Simulation summary

Task: estimate the r²SCAN result for the (10-17) surface plane of rhombohedral ordered MgSe0.5S0.5 (#166) (terminated by half a layer of Se over Mg, from the bulk band edges).
Answer: E_vac − E_CBM 3.04 eV